| Compound | Case | Theory | Remark | Result |
|---|---|---|---|---|
| the reaction SiSiSi* → Si2* + Si* on Ru(0001) | - | harmonic transition-state theory on r2SCAN+rVV10//rev-vdW-DF2 | the same calculation in rev-vdW-DF2 missed its lab check on barriers; an adsorbate's atoms are at most weakly bonded to each other | 200 °C forward rate constant, log10(k/s⁻¹) 11.0; 300 °C forward rate constant, log10(k/s⁻¹) 11.3; 400 °C forward rate constant, log10(k/s⁻¹) 11.4; lg(k_rev/s⁻¹) at 300 °C, site-normalised, unit coverages 10.6 |
| H-elimination step cyclo[C(CHCH3)CHCHCHCH]* → cyclo[C(CHCH2)CHCHCHCH]* + H* on a CoAl(110) slab with Al/Co termination | - | harmonic transition-state theory on r2SCAN+rVV10//rev-vdW-DF2 | the same calculation in rev-vdW-DF2 missed its lab check on barriers; the slab's lower magnetic state isn't used | 200 °C forward rate constant, log10(k/s⁻¹) 11.7; 300 °C forward rate constant, log10(k/s⁻¹) 11.8; 400 °C forward rate constant, log10(k/s⁻¹) 11.9; lg(k_rev/s⁻¹) at 300 °C, site-normalised, unit coverages 5.2; log10 of the reactive uptake coefficient per gas-surface collision at T = 300 °C 0.0 |
| *CH3CH(CH3)NCCH → *CH3C(CH3)NCCH + *H on the Co/Si-terminated CoSi(100) facet | - | harmonic transition-state theory on RPBE//rev-vdW-DF2 | - | 200 °C forward rate constant, log10(k/s⁻¹) 1.5; 300 °C forward rate constant, log10(k/s⁻¹) 3.5; 400 °C forward rate constant, log10(k/s⁻¹) 4.9; lg(k_rev/s⁻¹) at 300 °C, site-normalised, unit coverages 7.5 |
| the reaction Mo(NH3)Br3* → Mo(HBr)(NH2)Br2* on Mo/N-terminated β-Mo2N(001) | - | harmonic transition-state theory on optB88-vdW//rev-vdW-DF2 | the same calculation in rev-vdW-DF2 missed its lab check on barriers; the barrier may be far too high, as the path may not begin at the reactant's lowest pose; only an estimate, as no saddle converged | 200 °C forward rate constant, log10(k/s⁻¹) -1.5; 300 °C forward rate constant, log10(k/s⁻¹) 1.2; 400 °C forward rate constant, log10(k/s⁻¹) 3.2; log10 k_r (s⁻¹) for the reverse reaction at 300 °C 11.5 |
| formation of CN* and H* from adsorbed HCN on (010)-oriented ScSi with Sc/Si surface termination (Miller indices for c < a < b) | - | harmonic transition-state theory on RPBE//rev-vdW-DF2 | the program warned about an electronic state | 200 °C forward rate constant, log10(k/s⁻¹) 8.3; 300 °C forward rate constant, log10(k/s⁻¹) 9.2; 400 °C forward rate constant, log10(k/s⁻¹) 9.8; lg(k_rev/s⁻¹) at 300 °C, site-normalised, unit coverages 2.1; log10 of the reactive uptake coefficient per gas-surface collision at T = 300 °C 0.0 |
| the reaction CF4* → CF3* + F* on Ir(211) | - | harmonic transition-state theory on r2SCAN+rVV10//rev-vdW-DF2 | the same calculation in rev-vdW-DF2 missed its lab check on barriers; the barrier may be too low, as DFT didn't follow the whole path | 200 °C forward rate constant, log10(k/s⁻¹) -2.9; 300 °C forward rate constant, log10(k/s⁻¹) 0.0; 400 °C forward rate constant, log10(k/s⁻¹) 2.1; lg(k_rev/s⁻¹) at 300 °C, site-normalised, unit coverages -10.1; log10 of the reactive uptake coefficient per gas-surface collision at T = 300 °C -12.4 |
| CH3NH* → CH2NH* + H* on C49 TiSi2(021) (Si-terminated, a < c < b setting) | - | harmonic transition-state theory on RPBE//rev-vdW-DF2 | - | 200 °C forward rate constant, log10(k/s⁻¹) -3.5; 300 °C forward rate constant, log10(k/s⁻¹) -0.6; 400 °C forward rate constant, log10(k/s⁻¹) 1.4 |
| reaction MoH2Cp2* + H* → MoHCp2* + H2* on Si-terminated tetragonal MoSi2(112) | - | harmonic transition-state theory on optB88-vdW//rev-vdW-DF2 | the same calculation in rev-vdW-DF2 missed its lab check on barriers | lg(k_f/s⁻¹) at 200 °C, site-normalised, unit coverages 2.9; lg(k_f/s⁻¹) at 300 °C, site-normalised, unit coverages 4.6; lg(k_f/s⁻¹) at 400 °C, site-normalised, unit coverages 5.8; lg(k_rev/s⁻¹) at 300 °C, site-normalised, unit coverages 1.9 |
| CHC* → CH* + C* on Si-terminated Mo3Si(110) | - | harmonic transition-state theory on optB88-vdW//rev-vdW-DF2 | the same calculation in rev-vdW-DF2 missed its lab check on barriers | 200 °C forward rate constant, log10(k/s⁻¹) -3.1; 300 °C forward rate constant, log10(k/s⁻¹) -0.2; 400 °C forward rate constant, log10(k/s⁻¹) 1.9; lg(k_rev/s⁻¹) at 300 °C, site-normalised, unit coverages 6.8 |
| the reaction cyclo[CH2CH2CH2CH2CH2CH2CH2CH]* → cyclo[CH2CH2CH2CH2CH2CH2CHCH]* + H* on Si-terminated PtSi(011) (axes b < a < c) | - | harmonic transition-state theory on optB88-vdW//rev-vdW-DF2 | the same calculation in rev-vdW-DF2 missed its lab check on barriers | 200 °C forward rate constant, log10(k/s⁻¹) 1.8; 300 °C forward rate constant, log10(k/s⁻¹) 3.7; 400 °C forward rate constant, log10(k/s⁻¹) 5.1; lg(k_rev/s⁻¹) at 300 °C, site-normalised, unit coverages 1.9 |
| *Al(CH3)2I → *Al(CH3)I + *CH3 on the Al-terminated (110) facet of Al3Ta | - | harmonic transition-state theory on optB88-vdW//rev-vdW-DF2 | the same calculation in rev-vdW-DF2 missed its lab check on barriers; no saddle was found on the path | 200 °C forward rate constant, log10(k/s⁻¹) 12.3; 300 °C forward rate constant, log10(k/s⁻¹) 12.7; 400 °C forward rate constant, log10(k/s⁻¹) 13.1; lg(k_rev/s⁻¹) at 300 °C, site-normalised, unit coverages 13.1; log10 of the reactive uptake coefficient per gas-surface collision at T = 300 °C 0.0 |
| decomposition of adsorbed CuO(hfac) to adsorbed CuO and adsorbed hfac on Cu(111) | hfac: hexafluoroacetylacetonate | harmonic transition-state theory on r2SCAN+rVV10//rev-vdW-DF2 | the same calculation in rev-vdW-DF2 missed its lab check on barriers | 200 °C forward rate constant, log10(k/s⁻¹) 3.1; 300 °C forward rate constant, log10(k/s⁻¹) 4.8; 400 °C forward rate constant, log10(k/s⁻¹) 6.1; lg(k_rev/s⁻¹) at 300 °C, site-normalised, unit coverages 11.1 |
| decomposition of surface-bound HCOOH to surface-bound COOH and H on Mo(110) with 6.2 coadsorbed O atoms per nm² | slab area 1.12 × 10⁻¹⁴ cm² per cell | harmonic transition-state theory on rev-vdW-DF2 | this method missed its lab check on clean surfaces' barriers; the layer rearranges into a higher form than its reference, and a lower one may exist; the barrier may be too high, as the path starts above the reactants' lowest state | 200 °C forward rate constant, log10(k/s⁻¹) 10.6; 300 °C forward rate constant, log10(k/s⁻¹) 11.1; 400 °C forward rate constant, log10(k/s⁻¹) 11.5 |
| the reaction Al(CH3)2ClF* + IrF5* → Ir(CH3)F5* + Al(CH3)ClF* on Al/Ir-terminated IrAl(110) | - | harmonic transition-state theory on r2SCAN+rVV10//rev-vdW-DF2 | the same calculation in rev-vdW-DF2 missed its lab check on barriers; only an estimate, as no saddle converged | lg(k_f/s⁻¹) at 200 °C, site-normalised, unit coverages -2.0; lg(k_f/s⁻¹) at 300 °C, site-normalised, unit coverages 0.9; lg(k_f/s⁻¹) at 400 °C, site-normalised, unit coverages 3.0; lg(k_rev/s⁻¹) at 300 °C, site-normalised, unit coverages 4.3 |
| the reaction SiI2N(CH3)2* → N(CH3)2* + SiI2* on Si-terminated TaSi2(10-12) | - | harmonic transition-state theory on rev-vdW-DF2 | this method missed its lab check on barriers | 200 °C forward rate constant, log10(k/s⁻¹) 7.4; 300 °C forward rate constant, log10(k/s⁻¹) 8.4; 400 °C forward rate constant, log10(k/s⁻¹) 9.1; lg(k_rev/s⁻¹) at 300 °C, site-normalised, unit coverages 8.1 |
| reaction Ni(CH3N(CH3)CH2C(CH3)O)* → Ni* + CH3N(CH3)CH2C(CH3)O* on Ni-terminated δ-Ni2Si(100) (axes b < a < c) | - | harmonic transition-state theory on RPBE//rev-vdW-DF2 | no saddle, as the path falls straight to the products | 200 °C forward rate constant, log10(k/s⁻¹) 9.7; 300 °C forward rate constant, log10(k/s⁻¹) 10.2; 400 °C forward rate constant, log10(k/s⁻¹) 10.5; lg(k_rev/s⁻¹) at 300 °C, site-normalised, unit coverages 10.6 |